scission of SiH2Cl2* into SiH2Cl* and Cl* on the (011) face of PtSi terminated by Si (axes b < a < c); optB88-vdW//rev-vdW-DF2 (remark: the same calculation in rev-vdW-DF2 missed its lab check); ETS − EIS, with the adsorbed reactant as initial state: 0.52 eV; apparent activation energy relative to the gas-phase reactant: 0.06 eV
reaction Ta((CH3)3CNH)(NH3)* → Ta((CH3)3CN)(NH3)* + H* on N-terminated ε-TaN(10-11); rev-vdW-DF2 (remark: the barrier may be too low, as DFT didn't follow the whole path); nitrogen-hydrogen distance in the activated complex (bond being broken): 1.35 Å; rigid-slab imaginary frequency at the first-order saddle point, given as a positive number: 1109 cm^-1; net Bader charge of the adsorbate at the transition state: 0.85 e; change in forward activation energy on including zero-point energy: -0.12 eV
monoclinic HfO2 (P21/c, No. 14), O self-interstitial (O_{i}), total magnetization (μB): 1 for q = -1, 0 for q = -2; r2SCAN (remark: one charge is never the lowest (negative U); from an extrapolated curve; such values missed their lab check); reorganisation energy λ for q = -1, starting at the q = -2 equilibrium geometry: 1.33 eV; Huang–Rhys factor for lattice relaxation after the charge-state change -2 → -1, evaluated in charge state -1: 48
amorphous In-Ga-Zn-O (In:Ga:Zn = 3:2:1), O atom (bonded to 3 In and 1 Ga at 1.92 to 2.44 Å), melt-quench model no. 1, without defects; HSE06 on r2SCAN geometries (remark: such values missed their lab check; a learned potential made the glass); ¹⁷O C_Q: 3.43 MHz
NaCl-type GaN with 4.17% Zn and 2.08% Ta substitution on the cation sublattice, unstressed, disorder represented by a single Ga45Zn2TaN48 quasirandom cell; LDA (remark: the same calculation in r2SCAN+rVV10 missed its lab check); E − Ewz: 819.5 meV per formula unit
Ir(111)-(2×2) with 0.25 ML of O in fcc sites, surface Ir atom (bonded to 9 Ir, and to C of the adsorbate; 1.1 Å below the adsorbate-free surface's top heavy atom) beside reacted CF (split into CO (with O from the slab, on Ir) and F (on Ir)), adsorbed at a surface density of 0.98 × 10¹⁴ per cm²; r2SCAN+rVV10 (remark: other products may be lower); shortest Ir-Ir bond distance: 2.72 Å; max. Ir-Ir bond distance: 2.83 Å; iridium–carbon bond distance to the adsorbate: 1.85 Å
reaction Cu(P(CH3)3)(acac)* → Cu(P(CH3)3)* + acac* on Al-terminated θ-CuAl2(001), acac: acetylacetonate; harmonic transition-state theory on optB88-vdW//rev-vdW-DF2 (remark: the same calculation in rev-vdW-DF2 missed its lab check on barriers; the surface itself rearranges; the barrier may be too low, as DFT didn't follow the whole path); log10 of the reverse rate constant in s⁻¹ at 300 °C, per site at unit coverages: 5.6
Rh(CH2CHCH2) adsorbed at the Si-terminated (011) face of MnP-structured RhSi, with axes b < a < c; rev-vdW-DF2; shortest adsorbate-to-substrate Rh–Si bond distance: 2.24 Å; nearest-neighbour distance from adsorbate Rh to surface Rh: 2.78 Å; d_max(Rh-C) within the adsorbate: 2.18 Å; C–H bond length in the adsorbate: 1.09 Å; C-C bond length of the adsorbed species: 1.42 Å
transfer of one hydrogen atom from adsorbed Mo(NH2)Br3 to the Mo/N-terminated β-Mo2N(001) surface to leave adsorbed Mo(NH)Br3; harmonic transition-state theory on optB88-vdW//rev-vdW-DF2 (remark: the same calculation in rev-vdW-DF2 missed its lab check on barriers; the program warned about an electronic state); log10 of the reverse rate constant in s⁻¹ at 300 °C, per site at unit coverages: 2.0
amorphous phase of Si4O5N2, one triplet O2 molecule; transition-state theory on r2SCAN on r2SCAN+rVV10 geometries (remark: not checked against measurements; a learned potential made the glass; the search can miss sites where the gas takes an electron or reacts; uncertain by an order of magnitude or more; a real film may be far more permeable); log10 permeability in mol/(m s Pa) at 25 °C (dilute-gas limit, median of 5 cells): -41.5; log10 permeability in mol/(m s Pa) at 200 °C (dilute-gas limit, median of 5 cells): -31.8; log10 permeability in mol/(m s Pa) at 400 °C (dilute-gas limit, median of 5 cells): -26.8; log10 permeability in mol/(m s Pa) at 900 °C (dilute-gas limit, median of 5 cells): -21.7
oxidative attack of peracetic acid on the Ge–Si bond of Ge(SiH3)(OH)2–SiH3 (a cluster mimicking SiGe) in aqueous medium, stepwise oxidation mechanism, 3 additional explicit waters, etchant concentration 1 mol/L; ωB97M-V/C-PCM//B3LYP-D4 (remark: this method missed its lab check; the change with temperature is unreliable; ωB97M-V's barriers for Ge and SiGe are far above those from measured etch rates); log10 of the reaction rate per bond in 1/s from the Eyring equation at 80 °C with 1 M etchant: -0.6
an O vacancy with added 2 F near the interface of amorphous Al2O3 on amorphous InGaZnO4, 5.1 Å into the amorphous Al2O3 from interface 2; HISS (remark: one site in one model; shallow levels aren't counted); stable charge state across the a-InGaZnO4 band gap: 0.00 e
(0001)-oriented 4H-SiC with a single OH attached to every outermost silicon atom, N atom (in C5H9N2, which has no bond to the surface; bonded to 3 C; one of 2 alike) of reacted 1,3-dimethylimidazol-2-ylidene (turned into C5H9N2 (with H from the slab, with no bond to the surface)), adsorbed at a surface density of 1.02 × 10¹⁴ per cm²; PBEsol ΔSCF on r2SCAN+rVV10 geometries (remark: not checked against measurements; an idealized termination; other products may be lower; less sure, as electrons probably drifted into a level that the hole pulls down); core-level N 1s binding-energy shift (relative to N bonded to 3 C in gaseous IMe): 1.61 eV
NiSi2 (Fm-3m, No. 225), N atoms randomly occupying interstitial sites, 12.1 defects per 100 lattice sites; PBEsol (remark: not fully relaxed); closest N···N contact: 2.60 Å; smallest separation between any nitrogen atom and its nearest nickel neighbour: 1.80 Å; smallest separation between any nitrogen atom and its nearest silicon neighbour: 1.66 Å; closest Ni···Ni contact: 2.73 Å; smallest separation between any nickel atom and its nearest silicon neighbour: 2.14 Å; closest Si···Si contact: 2.35 Å
polar orthorhombic ZrO2 (space group 29) with a cation-site Ti fraction of 12.5%, fully relaxed, one Zr28Ti4O64 SQS, lowest unconstrained polarization switching pathway found for 32 f.u.; r2SCAN (remark: not checked against measurements); ferroelectric switching barrier: 11.7 meV per formula unit
amorphous In-Ga-Zn oxide (In:Ga:Zn = 1:3:6), O atom (bonded to 1 In, 1 Ga and 1 Zn; 3.97 Å from the defect) at interstitial H (charge -1; as a hydroxyl; nearest metals Zn at 2.5 Å, Zn at 2.6 Å, In at 2.7 Å, Ga at 3.0 Å and Zn at 3.0 Å); LAK on r2SCAN geometries (remark: such values missed their lab check; a learned potential made the glass; it may ionize in a larger cell; metals trap two of the electrons, and in HSE06 such forms are almost never as stable as charge +1; includes a lasting rearrangement of the glass); ¹⁷O C_Q: 5.04 MHz
H-covered Si(001)-2×1, reaction H* + H* → H2(g) (recombinative desorption; both atoms leave one Si atom) with both atoms from the first of two neighbouring top atoms that aren't dimerised (SiH-H and GeH-H), 2.36 nm² cell; ωB97M-V//r2SCAN+rVV10 with a CCSD(T) cluster correction (remark: not checked against measurements); reaction energy with products at infinite separation: 1.84 eV; ΔEr to the adsorbed product state, prior to desorption: 2.09 eV
polar orthorhombic HfO2 (space group 29) with a cation-site Si fraction of 6.25%, unstressed, disorder represented by a single Hf30Si2O64 quasirandom cell; r2SCAN+rVV10; density: 10.129 g/cc; effective frequency of the polar lattice vibrations: 292 cm^-1
a-InGaZnO4 (cooling rate 270 K/ps), Zn atom (bonded to 4 O at 1.93 to 2.00 Å), melt-quench model no. 8, without defects; HSE06 on r2SCAN geometries (remark: such values missed their lab check; a learned potential made the glass); ⁶⁷Zn NQCC (C_Q): 34.2 MHz
cubic diamond (C), H interstitial defect (H_{i}), in the lowest-lying minimum on its diffusion path; HSE06 (remark: the same calculation in r2SCAN missed its lab check); relaxation volume in charge state +1 with the Fermi level at the valence band maximum: 3.5 Å^3; V_rel (q = +1, EF = CBM): 4.3 Å^3
the reaction Rh(acac)3(g) + 18 HCOOH(g) → Rh(s) + 33 CO(g) + 39/2 H2(g) + 9 H2O(g), acac: acetylacetonate; optB88-vdW//rev-vdW-DF2 (remark: this method missed its lab check, putting depositions too far uphill); ΔE_elec of reaction: 36.41 eV; Gibbs reaction energy at 200 °C, all gases at 1 bar each: 1.52 eV; Gibbs reaction energy at 300 °C, all gases at 1 bar each: -4.50 eV; Gibbs reaction energy at 400 °C, all gases at 1 bar each: -10.54 eV
interstitial H defect in the near-interface region of a SiO2/4H-SiC(1-100) stack, 0.1 Å into the 4H-SiC from interface 1, bonded to 1 O at charge +1, bonded to 1 O at charge -1; HSE06 (remark: one site in one model; the H stays a proton, with its electrons on the stack's own atoms; its depth differs with its charge; this method missed its lab check; includes rebonding); vertical transition level for charge 0 to -1 above the VBM of 4H-SiC: 3.78 eV; structural relaxation energy after vertical charging, q = 0 to q = -1: 1.45 eV; mass-weighted distortion ΔQ (0/-1): 11.9 amu^½ Å
Si2H6/Mo(321); detailed balance with unit sticking on optB88-vdW//rev-vdW-DF2 (remark: the same calculation in rev-vdW-DF2 missed its lab check on binding energies; some starts fell apart, so it may be short-lived); log10 of the thermal desorption rate constant k_des in s⁻¹ at 200 °C: -10.5; log10 of the thermal desorption rate constant k_des in s⁻¹ at 300 °C: -5.7; log10 of the thermal desorption rate constant k_des in s⁻¹ at 400 °C: -2.4
argutite (GeO2), Ge-site Zr (Zr_{Ge}), lowest formation energy configuration for each q; r2SCAN (remark: not checked against measurements); defect relaxation volume for q = 0: 10.9 Å^3; biaxial strain coefficient of the formation energy, (001) plane, tensile strain positive, charge state q = 0: -165 meV/%; ∂E_form/∂ε for [100] uniaxial loading with free lateral relaxation, tensile strain positive, charge 0: -44 meV/%
NF3 on mono-Cl-terminated Ge(100)-(2×1), both dimer atoms carrying one Cl each, molecular adsorption, coverage 0.78 nm⁻²; r2SCAN+rVV10 (remark: at best metastable, as a reacted form is lower in r2SCAN+rVV10); slab deformation energy: 0.00 eV; adsorbate strain energy (distortion/interaction analysis): 0.00 eV; interaction energy of the strained adsorbate and surface in the distortion/interaction analysis: -0.17 eV; dispersion component of the adsorption energy from the nonlocal correlation functional: -0.11 eV; zero-point vibrational energy difference upon adsorption: 0.01 eV; highest normal-mode wavenumber of the adsorbate in the harmonic approximation: 1041 cm^-1
amorphous In-Ga-Zn-O (In:Ga:Zn = 5:1:6), O atom (bonded to 2 In and 2 Zn at 2.00 to 2.15 Å), melt-quench model no. 4, without defects; HSE06 on r2SCAN geometries (remark: such values missed their lab check; a learned potential made the glass); ¹⁷O C_Q: -2.30 MHz
O at a subsurface interstitial site of Pd(111), areal oxygen concentration 1.7 nm⁻², lowest-energy configuration with the atom 2.15–4.3 Å below the surface; RPBE on rescaled rev-vdW-DF2 geometries (remark: the same calculation in rev-vdW-DF2 missed its lab check on pure metals); O absorption energy relative to H2O(g) − H2(g) (negative if exothermic): 3.26 eV; energy relative to the adsorbed state O*: 1.98 eV
TaP (I41md, No. 109), unsupported 0.65-nm-thick nanosheet with (112) faces, made, asymmetric slab of 6 atomic layers, Ta-terminated top surface, T = 300 K, transport along [1-10]; RPBE on rescaled r2SCAN geometries (remark: not checked against measurements; functionals differ widely on its moments); ballistic electrical conductance per unit transverse length: 3.24 G₀/nm; ballistic Landauer conductance per cross-sectional area G/A: 0.382 ×10¹⁵ S/m²; ballistic conductance per area normalized to the bulk value: 7.17; bulk-normalized conductivity (CRTA, same τ as bulk): 2.88; ratio of majority-spin to total ballistic conductance: 49 %
gaseous SiClI3; PBE0-D3(BJ); Si-Cl internuclear distance: 2.04 Å; Si-I internuclear distance: 2.42 Å
wurtzite GaN with Sr on 12.5% of the cation sites and Sn on 12.5% of the cation sites, stress-free, one quasi-random Ga36Sr6Sn6N48 cell; r2SCAN+rVV10; effective coordination of Ga atoms: 3.9; mean bond length around Ga: 1.960 Å; effective coordination of Sn atoms: 4.0; mean bond length around Sn: 2.077 Å; effective coordination of Sr atoms: 4.1; mean bond length around Sr: 2.399 Å
bare GaAs(110), C atom (bonded to H, N and C; one of 2 alike) of intact adsorbed pyridine, coverage 0.74 per nm²; PBEsol ΔSCF on r2SCAN+rVV10 geometries (remark: its lab check passed, but had no case like this; less sure, as electrons probably drifted into a level that the hole pulls down); C 1s binding energy (referenced to the vacuum level of the adsorbate-free surface, calibrated to one measured line): 290.93 eV
(100) surface of Si0.5Ge0.5 whose dimers each carry OH on silicon and H on germanium, on alternate sides of the row, etch step (*Ge)(*GeH)(*Si)Si(OH) + HF(g) + H2O(g) → (*Ge)(*GeH)SiF(OH) + *SiH + H2O(g) (HF breaking the Si-Si back bond, with H2O as the proton's relay), target Si bound before the step to O at 1.66 Å, another Si at 2.36 Å and two Ge neighbours at 2.40 and 2.47 Å, 2.36 Å bond severed, in-plane cell area 1.22 nm²; RPBE//r2SCAN+rVV10 (remark: not checked against measurements; one random arrangement of the alloy; other bonds change too); reaction energy from separated reactants to separated products: -0.51 eV; reaction energy ΔEr (free reactants to adsorbed products, desorption excluded): -0.48 eV; desorption energy of the gas-phase product: -0.03 eV